Simulation summary

Task: estimate the vdW-DF-C09 result for Sr4Pd8BiSb3 (strontium palladium bismuth antimonide) (space group Fmm2) (remark: doubtful: it includes the strain energy of another functional's geometry).
Answer: alloy formation enthalpy from the Pmmn parent compounds SrPd2Bi and SrPd2Sb 0.484 meV/atom